DFT results

Q: What does rev-vdW-DF2 give for α-Ce3Al?
A: The spin moment of Ce is 0.50 μB.